DFT results

* otherwise Cl-covered Si(001)-2×1, reaction NH3(g) → NH2* + H* (dissociative adsorption) at the two atoms of one dimer (bare Si and bare Si), 2.36 nm² cell: transition-state theory on RPBE//r2SCAN+rVV10 (remark: r2SCAN+rVV10 missed its lab check on barriers) base-10 logarithm of the forward reaction rate constant (s⁻¹) from the adsorbed complex at 400 °C 6.4, base-10 logarithm of the forward reaction rate constant (s⁻¹) from the adsorbed complex at 600 °C 7.9, base-10 logarithm of the forward reaction rate constant (s⁻¹) from the adsorbed complex at 800 °C 8.9, base-10 logarithm of the forward reaction rate constant (s⁻¹) from the adsorbed complex at 1000 °C 9.6